* aqueous-phase [Fe(C$_2$H$_4$NO$_2$)(OH)(H$_2$O)$_3$]+, octahedral, sextet, ligand bound by 1 amine N and 1 carboxyl O; ligand, in any protonation state: glycinate: ωB97M-V/SMD//B3LYP-D4 with 12 explicit outer waters total IAO charge of the explicit outer hydration shell 0.36 e
* tetragonal polymorph of HfO$_2$ (P42/nmc) with 6.25% of its cations replaced by Y, one cation plane normal to the polar phase's b axis being filled before the adjacent one is started, and 1.56% of its O sites left vacant to balance the charge, stress-free, Hf30Y2O63 cell: r2SCAN+rVV10 (remark: the tetragonal cell is distorted, and is tetragonal only on average) cell volume normalized per cation site 33.27 Å³
* 5-layer WS$_2$ slab with the stacking sequence AbA-CaC-AbA-CaC-AbA, sites lettered from the bottom, anions in capitals: optB86b-vdW (remark: not checked against measurements) out-of-plane distance between the interfacial atomic planes of layers 1 and 2 from the bottom 3.069 angstrom, out-of-plane distance between the interfacial atomic planes of layers 2 and 3 from the bottom 3.067 angstrom, out-of-plane distance between the interfacial atomic planes of layers 3 and 4 from the bottom 3.067 angstrom, out-of-plane distance between the interfacial atomic planes of layers 4 and 5 from the bottom 3.069 angstrom
* a-InGaZnO$_4$ obtained at a quenching rate of 270 K ps⁻¹, 13 O atoms (those within 4 Å of the defect) at an O vacancy holding one H (charge +1; as H on metal; the missing O was bonded to 2 In and 1 Ga; nearest metals Ga at 1.9 Å, In at 2.3 Å, In at 2.6 Å, Zn at 2.8 Å and In at 3.1 Å): r²SCAN (remark: not checked against measurements; a learned potential made the glass; without the cell's charged background, about 0.2 eV higher per unit of positive charge) average defect-induced change in the initial-state O 1s binding energy of the same atoms 0.25 eV
* monoclinic ZrO$_2$ [#14], chlorine-vacancy pair (ClO–VO), charge -2, spin 1/2, on the O site with 4 Zr at a mean 2.21 Å and the O site with 3 Zr at a mean 2.09 Å, about C1 symmetry, nucleus: Zr with 6 O at 2.10 to 2.30 Å, with the most spin: HSE (remark: hardly checked against measurements for such a metal; the orbital term is left out, and may be large; the isotropic part lacks core polarization) ⁹¹Zr dipolar hyperfine term T (A∥ = a$_{iso}$ + 2T) 6.64 MHz
* reactant complex of the gas-phase abstraction Cu(iPr-amd) + Cl → Cu(CH3CH(CH3)NC(CH3)NC(CH3)CH3) + HCl, doublet; iPr-amd: N,N'-diisopropylacetamidinate: PW6B95-D3(BJ)//ωB97X-D3(BJ) (remark: not checked against measurements) relative enthalpy at 298 K (vs. separated reactants) -332.5 kJ/mol
* reaction Rh(acac)(cod)* → Rh(cyclo[CH2CH2CHCHCH2CHCHCH])(acac)* + H* on Rh(111) precovered with 10.2 Si per nm², 1.57 nm² cell, acac: acetylacetonate, cod: 1,5-cyclooctadiene: r2SCAN+rVV10//rev-vdW-DF2 (remark: the same calculation in rev-vdW-DF2 missed its lab check on clean surfaces' barriers; the barrier may be far too high, as the path may not begin at the reactant's lowest pose; the surface itself rearranges; only an estimate, as no saddle converged; the slab's lower magnetic state isn't used; it binds differently on the clean surface) change in apparent activation energy relative to the clean surface, both measured from the gas phase -0.27 eV
* isolated Mo adatom on Ta(110) whose top layer contains Zr at a fraction of 1/4: r2SCAN+rVV10 (remark: the slab's magnetism may be an artefact; the added element's arrangement is assumed) nearest-neighbour distance to Ta at the preferred adsorption site 2.49 angstrom, adatom z coordinate at its ground-state site, with the clean surface's topmost atom at z = 0 1.40 angstrom, Bader charge at the lowest-energy site -0.66 e, abs(m$_s$) of the adatom from Hirshfeld partitioning, lowest-energy adsorption site 0.00 Bohr magnetons